DFT results

Mg2LaZnP3 (space group #194) / r2SCAN / mean electron effective mass: 0.46 electron masses
ZrTeFI (space group #1) / r²SCAN+D3(BJ) / mean electron effective mass: 0.56 electron masses
GaAl4P4As (space group #160) / PBEsol / mean electron effective mass: 0.32 electron masses
C12H10Cl2HgN2O4 (space group #2), (001) in-plane biaxial strain of -4.5% / rVV10 / mean electron effective mass: 3.80 electron masses
Ta2MoO8 (space group #35), at 10 gigapascals / r2SCAN (remark: doubtful) / mean electron effective mass: 0.59 electron masses
InAl4AsPSb3 (space group #1), ordered P1 structure with 80% unlike-atom pairs / PBEsol / mean electron effective mass: 0.22 electron masses
ZnHgSSe (space group #156) / TASK / mean electron effective mass: 0.13 electron masses
BaCaRuInO6 (space group #216) / PBEsol (remark: not the ground state; doubtful: the gap is so narrow that the bands may be inverted) / mean electron effective mass: 1.46 electron masses
chalcopyrite ZnSiP2 (space group I-42d), +1.6% biaxial strain in the (001) plane / LDA / mean electron effective mass: 0.37 electron masses [experiment: unstrained ZnSiP2 (I-42d): electron mass = 0.11 m_e]
C7H5P (space group #7), +1% strain applied along the [010] axis / r²SCAN+D3(BJ) / mean electron effective mass: 2.11 electron masses
SrC2 (space group C2/m) / r2SCAN / mean electron effective mass: 0.53 electron masses
Sb2TeO6 (space group #41) / SCAN / mean electron effective mass: 0.50 electron masses
4H-silicon carbide, +4.5% [1-100]/[11-20] shear strain / HSE06 / mean electron effective mass: 0.34 electron masses [experiment: unstrained SiC (4H, P63mc): electron mass = 0.36 m_e (300 K)]
Zn3CdGa2N2O4 (space group #1), +0.75% strain applied along the [100] axis / PBEsol / mean electron effective mass: 0.12 electron masses
lutetium sulfide (space group #166), (0001) in-plane biaxial strain of -1% / rev-vdW-DF2 / mean electron effective mass: 0.52 electron masses
InGa3Al4N2As6 (space group #8) / r2SCAN / mean electron effective mass: 0.15 electron masses